[DFT (LDA)] Ge2Si5 [Cm], neutral Ge vacancy (site 1 of 4), 42-atom cell, Si-rich (remark: doubtful: it includes the strain energy of another functional's geometry): formation energy = 3.12 eV
[PBEsol+D3(BJ)] tetragonal CdBa2H6 [I4/mmm], neutral Cd-on-Ba antisite (Cd_{Ba}), vs. pure elements, 36 atoms/cell (remark: doubtful: it includes the strain energy of another functional's geometry): formation energy = 3.38 eV
[WC] SrYZn2Ga2 [P-3m1], neutral Ga-on-Y antisite, 24-atom cell, from the pure elements (remark: doubtful: it includes the strain energy of another functional's geometry): formation energy = 2.42 eV
[DFT-PBEsol] tetragonal Zn3Rh4Sb [I4/mmm], neutral Zn-on-Sb antisite (Zn_{Sb}), vs. pure elements, 32 atoms/cell: formation energy = 0.29 eV